DFT results

A V_Br^× center (site 1 of 3) in cesium tetrabromogallate (CsGaBr4) in Pnma, #62 (24 atoms/cell) was studied in PBEsol, where its average outward displacement of the defect's nearest neighbors equals -0.088 Å and its maximum host-atom displacement equals 0.627 Å.